Computed values

When Si solute at the Σ5(210)[001] STGB in bcc W (W-site substitution, d = 1.0 Å from the GB plane, GB area per solute 0.90 nm²) is calculated with DFT-r2SCAN (remark: this method missed its lab check), the dopant or impurity segregation energy, bulk W substitutional site as zero (negative if trapped) is -0.88 eV.